Si (space group Fd-3m), Mn on Si's site at the 90° Shockley partial, Burgers vector 1/6⟨112⟩, line along ⟨110⟩, glide plane (111), core structure: glide set, with the single-period reconstruction, one defect per 15.4 Å of line / HSE06 on r2SCAN geometries (remark: the same calculation in r2SCAN missed its lab check) / defect–dislocation interaction energy at defect charge q = 0, with attraction counted as positive: 1.53 eV / defect–dislocation interaction energy at defect charge q = -1, with attraction counted as positive: 1.50 eV
SiC (space group P63mc, no. 186), Ga substituting for Si at the C-core vacancy-type Frank partial dislocation, polytype 4H, Burgers vector b = 1/4[0001], line sense ⟨11-20⟩, fault lying in (0001), best core structure located, defects 12.3 Å apart along the core / r2SCAN meta-GGA (remark: this method missed its lab check in Si; the clean core has a lower form, which was corrected for) / binding energy to the dislocation (positive = attractive) at a Fermi level 0.57 eV above the VBM: 2.02 eV / binding energy to the dislocation (positive = attractive) at a Fermi level 1.74 eV above the VBM: 0.85 eV
indium phosphide InP (space group F-43m, no. 216), substitutional Ti on the In site at the P-core 30° Shockley partial, Burgers vector 1/6⟨112⟩, line along ⟨110⟩, glide plane (111), core structure: glide set, with its core atoms paired along the line, one defect per 16.7 Å of line / dielectric-dependent r2SCAN hybrid on r2SCAN geometries (remark: the same calculation in r2SCAN missed its lab check in Si) / defect–dislocation interaction energy at defect charge q = 0, with attraction counted as positive: 0.20 eV
gallium antimonide GaSb (space group F-43m, no. 216), Si_Ga substitutional defect at a 30° Shockley partial with Ga core, Burgers vector 1/6⟨112⟩, line along ⟨110⟩, glide plane (111), core structure: glide set, with its core atoms paired along the line, one defect per 17.3 Å of line / HSE06 on r2SCAN geometries (remark: the same calculation in r2SCAN missed its lab check in Si; includes the potential of a charged line, which depends on the cell; an electronic state is unsure) / defect–dislocation interaction energy at defect charge q = +1, with attraction counted as positive: 0.55 eV
GaAs (space group F-43m), Au on Ga's site at the Ga core of the 90° Shockley partial, Burgers vector 1/6⟨112⟩, line along ⟨110⟩, glide plane (111), core structure: glide set, with the double-period reconstruction, one defect per 16.0 Å of line / HSE06 on r2SCAN geometries (remark: the same calculation in r2SCAN missed its lab check in Si) / binding energy to the dislocation (positive = attractive) at a Fermi level 0.45 eV above the VBM: 1.82 eV / binding energy to the dislocation (positive = attractive) at a Fermi level 1.19 eV above the VBM: 0.42 eV
AlN (space group P63mc), P on N's site at the threading edge (a-type) dislocation, Burgers vector 1/3⟨11-20⟩, line along [0001], glide plane (1-100), core structure: 4 ring, one defect per 10.0 Å of line / r2SCAN meta-GGA (remark: this method missed its lab check in Si; the clean core has a lower form, which was corrected for; the core shifts or is rebuilt, so it depends on the defects' spacing) / binding energy to the dislocation (positive = attractive) at a Fermi level 0.56 eV above the VBM: 5.04 eV / binding energy to the dislocation (positive = attractive) at a Fermi level 3.09 eV above the VBM: 3.92 eV